Computed values

We ran DFT-r2SCAN on a Si₂Ge≡Ge• centre near the SiO₂/relaxed Si₀.₅Ge₀.₅(001) interface (1.4 Å into the Si0.5Ge0.5 from interface 1, total charge 0, reaction: Ge-H + H2O → Ge-OH + H2) (remark: one path at one site in one model; not checked against measurements) and found that its initial-state energy EIS referenced to the isolated neutral passivated dangling bond and H₂O(g) is -0.05 eV, its energy of the transition state with respect to a lone neutral passivated site and a free H₂O molecule is 1.48 eV and its energy of the reaction end point, taking the isolated charge-neutral passivated site plus H₂O(g) as zero is 0.35 eV.
When a Si dangling bond (backed by two O and one Si) near the interface of SiO2 on Si(001) (model 2) (0.9 Å into the amorphous SiO2 from interface 1, total charge 0, reaction: Si-F + H2O → Si-OH + HF) is calculated with DFT-r2SCAN (remark: one path at one site in one model; not checked against measurements), the initial-state energy EIS referenced to the isolated neutral passivated dangling bond and H₂O(g) is -0.26 eV and the energy of the transition state with respect to a lone neutral passivated site and a free H₂O molecule is 1.07 eV.
We ran r2SCAN+rVV10 on Ge dangling bond back-bonded to two Ge and one O near the GeO₂/Ge(001) interface (0.9 Å into the Ge from interface 1, total charge 0, reaction: among the atoms of Ge-Cl + H2O, a step that breaks Ge-Cl and O-H and forms Ge-O, Ge-Cl, Ge-O and O-H) (remark: one path at one site in one model; may include a change elsewhere in the stack; not checked against measurements) and found that its initial-state energy EIS referenced to the isolated neutral passivated dangling bond and H₂O(g) is -0.58 eV and its energy of the reaction end point, taking the isolated charge-neutral passivated site plus H₂O(g) as zero is -0.77 eV.